Computed values

Formula & Case & Method & Remark & Result \\
\hline
a Si vacancy near the interface of SiO2 on 4H-SiC(1-100) & 0.2 Å into the 4H-SiC from interface 2, at a site bonded to 3 C + 1 O & r2SCAN & one site in one model; the same calculation in HSE06 missed its lab check & effective correlation energy U for defect charge q = -3 0.52 eV \\
H_i near HfO2/Ga-terminated GaAs(001) & 5.4 Å into the GaAs from interface 2, the lower cation-terminated (001) face of GaAs against HfO2, bonded to 1 As + 1 Ga at charge +1, bonded to 1 Ga at charge -1 & TASK & one site in one model; its depth differs with its charge; the same calculation in HSE06 missed its lab check & effective correlation energy U for defect charge q = 0 -0.79 eV \\
extra O atom at an interstitial site near the amorphous Al2O3/amorphous InGaZn4O7 interface & 0.3 Å into the amorphous Al2O3 from interface 2, bonded to 3 Al at charge 0, bonded to 3 Al at charge -2 & r2SCAN & one site in one model; the defect moves or rebonds away from this site; not converged with the cell's size; the same calculation in HSE06 missed its lab check & effective correlation energy U for defect charge q = -1 -0.13 eV \\
V_Ge near the interface of SiO2 on strain-relaxed Si0.25Ge0.75(001) & 4.7 Å into the Si0.25Ge0.75 from interface 2, at a site bonded to 3 Ge + 1 Si & r2SCAN & one site in one model; a nearby site is lower; a lower state of another sort isn't counted; includes a wider rearrangement of the stack; the carrier is trapped on other atoms nearby; not converged with the cell's size; the same calculation in HSE06 missed its lab check & effective correlation energy U for defect charge q = 0 0.43 eV \\
a Si vacancy near the interface of SiO2 on Si0.75Ge0.25(001) strained to Si & 3.5 Å into the Si0.75Ge0.25 from interface 1, at a site bonded to 1 Ge + 3 Si & TASK & one site in one model; a nearby site is lower; a lower state of another sort isn't counted; includes a wider rearrangement of the stack; not converged with the cell's size; the same calculation in HSE06 missed its lab check & effective correlation energy U for defect charge q = 0 0.84 eV; effective correlation energy U for defect charge q = -1 0.07 eV \\
O_i near the m-HfO2(001)/a-SiO2 interface & 0.3 Å into the monoclinic HfO2 from interface 2, bonded to 2 Si at charge +2, bonded to 2 Si at charge -2 & r2SCAN & one site in one model; the defect moves or rebonds away from this site; the same calculation in HSE06 missed its lab check & effective correlation energy U for defect charge q = -1 -0.31 eV \\
H_i near Al2O3/In-terminated InP(001) & 4.4 Å into the amorphous Al2O3 from interface 1, the upper cation-terminated (001) face of InP against Al2O3, bonded to 1 O at charge +1, bonded to 2 Al at charge -1 & HSE06 & one site in one model; its depth differs with its charge; this method missed its lab check & effective correlation energy U for defect charge q = 0 -3.83 eV \\
self-trapped holes (a peroxide at charge +2) in amorphous In-Ga-Zn oxide (In:Ga:Zn = 2:3:1) & on atoms within a few Å of an O site at the top of the valence band, originally bonded to Ga at 1.86 Å, Zn at 1.88 Å, In at 2.06 Å & r2SCAN & a learned potential made the glass; not checked against measurements, and a related check on crystals missed; a single hole may be bound too weakly; one site in one model; a lower form of another sort isn't counted; the holes would rather be in the valence band & U_eff -0.33 eV \\
an O vacancy near the interface of SiO2 on GaN(1-100) & 2.3 Å into the amorphous SiO2 from interface 1, at a site bonded to 2 Si & HSE06 & one site in one model; this method missed its lab check & effective correlation energy U for defect charge q = +1 -0.98 eV \\
In on As's site near the interface of HfO2 on In-terminated InAs(001) & 8.2 Å into the InAs from interface 1, the upper cation-terminated (001) face of InAs against HfO2, at a site bonded to 4 In & HSE06 & one site in one model; not converged with the cell's size; this method missed its lab check & effective correlation energy U for defect charge q = +1 0.23 eV \\
O vacancy defect near the interface of an amorphous SiO2 film with a β-Ga2O3(-201) substrate & 0.4 Å into the amorphous SiO2 from interface 2, at a site bonded to 2 Ga + 1 Si & TASK & one site in one model; the same calculation in HSE06 missed its lab check & effective correlation energy U for defect charge q = +1 0.59 eV \\
O vacancy near the interface of monoclinic ZrO2(001) on amorphous SiO2 & 5.9 Å into the monoclinic ZrO2 from interface 2, at a site bonded to 3 Zr & r2SCAN & one site in one model; the same calculation in HSE06 missed its lab check & effective correlation energy U for defect charge q = +1 0.44 eV; effective correlation energy U for defect charge q = 0 0.78 eV; effective correlation energy U for defect charge q = -1 0.14 eV \\
O vacancy defect near the interface of an amorphous Al2O3 film with a β-Ga2O3(-201) substrate & 1.1 Å into the β-Ga2O3 from interface 1, at a site bonded to 3 Ga & HSE06 & one site in one model; not converged with the cell's size; this method missed its lab check & effective correlation energy U for defect charge q = +1 -0.78 eV \\
As vacancy near the interface of Al2O3 on an As-terminated In0.5Ga0.5As(001) surface & 3.8 Å into the In0.5Ga0.5As from interface 1, the upper As-terminated (001) face of In0.5Ga0.5As against Al2O3, at a site bonded to 2 Ga + 2 In & r2SCAN & one site in one model; the defect moves or rebonds away from this site; includes a wider rearrangement of the stack; not converged with the cell's size; the same calculation in HSE06 missed its lab check & effective correlation energy U for defect charge q = -2 -0.43 eV \\
interstitial O in amorphous In-Ga-Zn oxide (In:Ga:Zn = 2:1:1) & at a site where it rests at charge 0 as a peroxide ion, with O bonded to Ga at 2.05 Å, In at 2.49 Å, In at 2.60 Å, and O bonded to In at 2.15 Å, In at 2.21 Å & HISS & a learned potential made the glass; not checked against measurements, and a related check on crystals missed; a single hole may be bound too weakly; one site in one model; includes a lasting rearrangement of the glass; a lower form of another sort isn't counted & U_eff -1.86 eV \\
N_O near the a-HfO2/a-InGaZn4O7 interface & 4.0 Å into the amorphous InGaZn4O7 from interface 2, at a site bonded to 1 Ga + 2 Zn & HSE06 & one site in one model; includes a wider rearrangement of the stack; not converged with the cell's size; an unsure charge correction; this method missed its lab check & effective correlation energy U for defect charge q = +4 -0.34 eV \\
interstitial O atom near the interface of Al2O3 with Al0.25Ga0.75N(0001) & 0.5 Å into the Al0.25Ga0.75N from interface 1, the Ga face, (0001), of Al0.25Ga0.75N against Al2O3, bonded to 1 Al + 3 Ga at charge +2, bonded to 1 Al + 2 Ga at charge -2 & r2SCAN & one site in one model; includes a wider rearrangement of the stack; the defect moves or rebonds away from this site; the same calculation in HSE06 missed its lab check & effective correlation energy U for defect charge q = +1 0.29 eV \\
an Al vacancy near the interface of pseudomorphic Al0.5Ga0.5N on GaN(0001) & 6.0 Å into the Al0.5Ga0.5N from interface 2, the N face, (000-1), of GaN against Al0.5Ga0.5N, at a site bonded to 4 N & HISS & one site in one model; the defect moves or rebonds away from this site; not converged with the cell's size; a broken-symmetry spin state; the same calculation in HSE06 missed its lab check & effective correlation energy U for defect charge q = +2 -0.86 eV \\
As-vacancy defect near the interface of pseudomorphically strained In0.5Al0.5As on In0.5Ga0.5As(001) & 2.2 Å into the In0.5Al0.5As from interface 1, at a site bonded to 2 Al + 2 In & HISS & one site in one model; the same calculation in HSE06 missed its lab check & effective correlation energy U for defect charge q = +2 -0.54 eV; effective correlation energy U for defect charge q = +1 1.49 eV; effective correlation energy U for defect charge q = 0 -0.08 eV \\
interstitially incorporated N close to where the SiO2 film meets the Si(001) substrate in model 2 & 1.3 Å into the Si from interface 1, bonded to 3 Si at charge +1, bonded to 3 Si at charge -1 & HSE06 & one site in one model; includes a wider rearrangement of the stack; the defect moves or rebonds away from this site; this method missed its lab check & effective correlation energy U for defect charge q = 0 -0.03 eV \\
N substituting for O near the SiO2/Al0.25Ga0.75N interfaces on both polar faces & 1.2 Å into the amorphous SiO2 from interface 2, the N face, (000-1), of Al0.25Ga0.75N against SiO2, at a site bonded to 2 Si & r2SCAN & one site in one model; includes a wider rearrangement of the stack; not converged with the cell's size; the same calculation in HSE06 missed its lab check & effective correlation energy U for defect charge q = +1 1.95 eV; effective correlation energy U for defect charge q = 0 -0.68 eV \\
extra O atom at an interstitial site near the amorphous HfO2/amorphous InGa3Zn2O8 interface & 0.0 Å into the amorphous HfO2 from interface 2, bonded to 2 O at charge +2, bonded to 2 Hf + 1 In + 1 Zn at charge -2 & TASK & one site in one model; includes a wider rearrangement of the stack; the defect moves or rebonds away from this site; not converged with the cell's size; the same calculation in HSE06 missed its lab check & effective correlation energy U for defect charge q = -1 -0.90 eV \\
interstitial H near the interface of Si3N4 on the polar faces of GaN & 3.7 Å into the GaN from interface 1, the Ga face, (0001), of GaN against Si3N4, bonded to 1 N at charge +1, bonded to 2 Ga at charge -1 & TASK & one site in one model; the H stays a proton, with its electrons on the stack's own atoms; its depth differs with its charge; the same calculation in HSE06 missed its lab check & effective correlation energy U for defect charge q = 0 -1.15 eV \\
an In vacancy near the interface of pseudomorphic In0.5Ga0.5As on InP(001) & 2.2 Å into the In0.5Ga0.5As from interface 1, at a site bonded to 4 As & HSE06 & one site in one model; the defect moves or rebonds away from this site; not converged with the cell's size; a broken-symmetry spin state; this method missed its lab check & effective correlation energy U for defect charge q = 0 -0.14 eV; effective correlation energy U for defect charge q = -1 -0.24 eV \\
O vacancy near the Al2O3/Ga-terminated GaAs(001) interface & 5.9 Å into the amorphous Al2O3 from interface 2, the lower cation-terminated (001) face of GaAs against Al2O3, at a site bonded to 3 Al & TASK & one site in one model; includes a wider rearrangement of the stack; a lower structure may be missing; the same calculation in HSE06 missed its lab check & effective correlation energy U for defect charge q = +1 -1.82 eV \\
extra O atom at an interstitial site near the amorphous Al2O3/amorphous SiO2 interface & 0.1 Å into the amorphous SiO2 from interface 2, bonded to 1 Al + 1 O at charge +1, bonded to 3 Al at charge -2 & HSE06 & one site in one model; not converged with the cell's size; this method missed its lab check & effective correlation energy U for defect charge q = 0 0.45 eV \\
O vacancy near the interface of HfO2/SiO2 on Si(110) & 0.8 Å into the amorphous SiO2 from interface 1, the upper (110) face of Si against SiO2, at a site bonded to 2 Si & HISS & one site in one model; the same calculation in HSE06 missed its lab check & effective correlation energy U for defect charge q = +1 0.46 eV \\
Ge_Ga near the a-Al2O3/a-InGa3Zn2O8 interface & 0.6 Å into the amorphous InGa3Zn2O8 from interface 1, at a site bonded to 4 O & HSE06 & one site in one model; this method missed its lab check & effective correlation energy U for defect charge q = 0 -1.30 eV \\
Mo_Al near the a-Al2O3/a-InGaZnO4 interface & 0.6 Å into the amorphous Al2O3 from interface 2, at a site bonded to 4 O & HISS & one site in one model; includes a wider rearrangement of the stack; not converged with the cell's size; an unsure charge correction; the same calculation in HSE06 missed its lab check & effective correlation energy U for defect charge q = +2 0.51 eV \\
V_O near the a-La2O3/a-SiO2 interface & 3.1 Å into the amorphous La2O3 from interface 1, at a site bonded to 4 La & TASK & one site in one model; a charge may be bound only by the small cell; the same calculation in HSE06 missed its lab check & effective correlation energy U for defect charge q = 0 0.29 eV \\
a-In-Zn-O (In:Zn = 1:1) containing an O_i defect & at a site where it rests at charge 0 as a peroxide ion, with O bonded to Zn at 1.96 Å, Zn at 2.09 Å, and O bonded to Zn at 2.06 Å, In at 2.13 Å & HISS & a learned potential made the glass; not checked against measurements, and a related check on crystals missed; a single hole may be bound too weakly; one site in one model & U_eff -1.60 eV \\